Calculated properties

hexagonal Zn4AuY in P6/mmm by r²SCAN+rVV10 -> density of states within about 0.2 eV of the Fermi level 0.356 states/eV per atom
VTaC2 in P4/mmm, (110) surface, 8.7 Å film by DFT-PBEsol -> density of states within about 0.2 eV of the Fermi level 0.572 states/eV per atom
D019 Ti3In in P63/mmc, (0001) surface, 9.5 Å film by DFT-PBE -> density of states within about 0.2 eV of the Fermi level 1.678 states/eV per atom
hcp Ru (10-10) surface in P63/mmc, thickness t = 14.1 Å by DFT-PBE -> density of states within about 0.2 eV of the Fermi level 1.287 states/eV per atom